Computed values

According to r2SCAN+rVV10, zirconium adatom on free-standing monolayer hexagonal BN has a q at E_F = E_VBM + E_g/2 of 0.00 e.